First-principles data

crystal, functional, Ti-F distance (reacting bond in the first reactant) [Å], Ti-F Mayer bond order (reacting bond in the first reactant), Hirshfeld charge on the Ti in the first reactant [e]
vapor-phase GeH2 insertion into a bond of TiF4 producing Ti(GeH2F)F3, ωB97X-D3(BJ), 1.74, 0.98, 0.84